Calculated properties

Q: What does PBEsol give for trigonal ordered Na₀.₅Li₀.₅ScS₂ (space group P3m1) (-4.5% (0001) biaxial strain, out-of-plane dimension fixed)?
A: The electron effective mass is 0.62 m_0.

Q: What does PBEsol give for orthorhombic ZnCdBeSe₃ (space group Imm2)?
A: The electron effective mass is 0.12 m_0.

Q: What does r2SCAN-L give for tetragonal ZrSrN₂ (space group I-42d) (4.5 GPa)?
A: The electron effective mass is 0.68 m_0.

Q: What does LDA give for Sr5N2Se2 (space group C2/m) (at 6 GPa)?
A: The electron effective mass is 0.23 m_0.

Task: estimate the r2SCAN result for orthorhombic AgCNSe (space group Pnnm).
Answer: electron effective mass 0.51 m_0

Q: What does MS1 give for triclinic InScTeS₅ (space group P1) (fixed InGaTeS₅ cell)?
A: The electron effective mass is 0.95 m_0.

Task: estimate the PBEsol result for cubic ordered Sr₀.₂₅Ca₀.₇₅Po (space group Pm-3m).
Answer: electron effective mass 0.33 m_0

Task: estimate the PBEsol result for trigonal Ag₂CaS₂ (space group P-3m1) (20 GPa).
Answer: electron effective mass 0.20 m_0

Q: What does PBEsol give for monoclinic Hf₂La₂SiO₉ (space group C2/m)?
A: The electron effective mass is 1.12 m_0.

Task: estimate the WC result for monoclinic AlGa₂P₃ (space group Cm) (biaxially strained by +2% in the (010) plane).
Answer: electron effective mass 0.28 m_0

Task: estimate the MS2 result for ScInBr6 (space group Fm-3m) (remark: doubtful).
Answer: electron effective mass 0.26 m_0

Task: estimate the r2SCAN result for orthorhombic ordered Mg₀.₂₅Zn₀.₇₅O (space group Pmc2₁) (shear strain of +3% between the [010] and [001] directions).
Answer: electron effective mass 0.25 m_0

Task: estimate the r2SCAN+D3(BJ) result for Hg3Bi2S2Cl8 (space group C2/m).
Answer: electron effective mass 1.43 m_0

Q: What does SCAN give for orthorhombic KCsS (space group Pnma)?
A: The electron effective mass is 0.31 m_0.

Task: estimate the r2SCAN result for monoclinic BiCs₄AsO₅ (space group Cm).
Answer: electron effective mass 1.31 m_0

Q: What does LAK give for orthorhombic Sb₄N₆Se (space group Pnnm)?
A: The electron effective mass is 0.30 m_0.